First-principles data

Task: estimate the PBE+D3(BJ) result for trigonal NbWSe3Te (space group P3m1, #156) (under biaxial strain of -1.5% in the (0001) plane).
Answer: strain perpendicular to the (0001) plane 0.721 %

Q: What does PBE+D3(BJ) give for rhombohedral LiZr4N4Cl4 (space group R-3m, #166) (under biaxial strain of +1.5% in the (0001) plane)?
A: The strain perpendicular to the (0001) plane is -1.054 %.

Q: What does PBE+D3(BJ) give for hexagonal WMoSe4 (space group P-6m2, #187) (under biaxial strain of -0.75% in the (0001) plane)?
A: The strain perpendicular to the (0001) plane is 0.309 %.

Task: estimate the GGA-PBEsol result for rhombohedral Pb4SnSe5 (space group R-3m, #166) (under biaxial strain of +1% in the (0001) plane).
Answer: strain perpendicular to the (0001) plane -1.077 %

Task: estimate the r2SCAN+D3(BJ) result for trigonal In2SSe2 (space group P-3m1, #164) (under biaxial strain of +1% in the (0001) plane).
Answer: strain perpendicular to the (0001) plane -0.762 %

Task: estimate the GGA-PBEsol result for rhombohedral KZn2BO3Cl2 (space group R32, #155) (under biaxial strain of +0.8% in the (0001) plane).
Answer: strain perpendicular to the (0001) plane -1.118 %

Task: estimate the GGA-PBEsol result for HfZr2S6 (space group P-3m1) (-1.5% biaxial strain in the (0001) plane).
Answer: strain perpendicular to the (0001) plane 2.141 %

Q: What does GGA-PBE give for rhombohedral KCrSe2 (space group R-3m, #166) (under biaxial strain of +1.5% in the (0001) plane)?
A: The strain perpendicular to the (0001) plane is -1.006 %.

Task: estimate the GGA-PBEsol result for rhombohedral NiRu (space group R-3m, #166) (under biaxial strain of +1.2% in the (0001) plane).
Answer: strain perpendicular to the (0001) plane -0.679 %

Task: estimate the GGA-PBE result for rhombohedral Sn2GeSi (space group R3m, #160) (under biaxial strain of +1.2% in the (0001) plane).
Answer: strain perpendicular to the (0001) plane -0.583 %

Q: What does DFT-LDA give for CdZnSSe (space group P3m1) (-0.75% biaxial strain in the (0001) plane)?
A: The strain perpendicular to the (0001) plane is 0.540 %.

Task: estimate the GGA-PBE result for delafossite LaCuO2 (under biaxial strain of +0.75% in the (0001) plane).
Answer: strain perpendicular to the (0001) plane -0.550 %

Task: estimate the GGA-PBEsol result for rhombohedral PbFe2TiO6 (space group R3, #146) (under biaxial strain of +0.5% in the (0001) plane).
Answer: strain perpendicular to the (0001) plane -0.496 %

Q: What does PBE+D3(BJ) give for rhombohedral GeBi2I2 (space group R-3m, #166) (under biaxial strain of +1.2% in the (0001) plane)?
A: The strain perpendicular to the (0001) plane is -0.961 %.

Task: estimate the GGA-PBEsol result for delafossite CuInO2 (space group R-3m) (-2% biaxial strain in the (0001) plane).
Answer: strain perpendicular to the (0001) plane 1.299 %

Task: estimate the rVV10 result for hexagonal WMoS2Te2 (space group P-6m2, #187) (under biaxial strain of -1.6% in the (0001) plane).
Answer: strain perpendicular to the (0001) plane 0.844 %

Task: estimate the PBE+D3(BJ) result for trigonal In2Ga2SSe3 (space group P3m1, #156) (under biaxial strain of -2.4% in the (0001) plane).
Answer: strain perpendicular to the (0001) plane 1.369 %

Q: What does GGA-PBE give for 51R-SiC (space group R3m) (+3% biaxial strain in the (0001) plane)?
A: The strain perpendicular to the (0001) plane is -0.529 %.

Task: estimate the GGA-PBEsol result for PdGeO2 (space group R-3m) (-2.4% biaxial strain in the (0001) plane).
Answer: strain perpendicular to the (0001) plane 2.644 %

Q: What does GGA-PBEsol give for trigonal SnGe3 (space group P3m1, #156) (under biaxial strain of +1.6% in the (0001) plane)?
A: The strain perpendicular to the (0001) plane is -0.568 %.

Task: estimate the DFT-LDA result for CdZnSe2 (space group R3m) (-1% biaxial strain in the (0001) plane).
Answer: strain perpendicular to the (0001) plane 0.778 %

Task: estimate the GGA-PBEsol result for hexagonal InScO3 (space group P6_3/mmc, #194) (under biaxial strain of +0.5% in the (0001) plane).
Answer: strain perpendicular to the (0001) plane -0.374 %

Task: estimate the GGA-PBE result for hexagonal YAuO2 (space group P6_3/mmc, #194) (under biaxial strain of +3% in the (0001) plane).
Answer: strain perpendicular to the (0001) plane -1.933 %

Task: estimate the GGA-PBEsol result for alpha-GeTe (space group R3m, #160) (under biaxial strain of +1.5% in the (0001) plane).
Answer: strain perpendicular to the (0001) plane -1.363 %

Q: What does PBE+D3(BJ) give for trigonal In3GaSe3S (space group P3m1, #156) (under biaxial strain of -0.75% in the (0001) plane)?
A: The strain perpendicular to the (0001) plane is 0.456 %.

Task: estimate the r2SCAN meta-GGA result for trigonal GeC (space group P3m1, #156) (under biaxial strain of -4.5% in the (0001) plane).
Answer: strain perpendicular to the (0001) plane 1.069 %

Q: What does GGA-PBEsol give for rhombohedral Ga3Al2Sb3Bi2 (space group R3m, #160) (under biaxial strain of -1% in the (0001) plane)?
A: The strain perpendicular to the (0001) plane is 0.526 %.

Q: What does GGA-PBEsol give for rhombohedral perovskite BiAlO3 (under biaxial strain of -2% in the (0001) plane)?
A: The strain perpendicular to the (0001) plane is 0.974 %.

Q: What does GGA-PBE give for trigonal InGa3Al2N6 (space group P3m1, #156) (under biaxial strain of +1.2% in the (0001) plane)?
A: The strain perpendicular to the (0001) plane is -0.613 %.

Task: estimate the PBE+D3(BJ) result for trigonal W2Mo2SSe7 (space group P3m1, #156) (under biaxial strain of -1% in the (0001) plane).
Answer: strain perpendicular to the (0001) plane 0.398 %

Task: estimate the r2SCAN meta-GGA result for trigonal Ag3In (space group P-3m1, #164) (under biaxial strain of -1.2% in the (0001) plane).
Answer: strain perpendicular to the (0001) plane 0.996 %

Q: What does r2SCAN meta-GGA give for BaPt5 (space group P6/mmm) (-0.5% biaxial strain in the (0001) plane)?
A: The strain perpendicular to the (0001) plane is 0.408 %.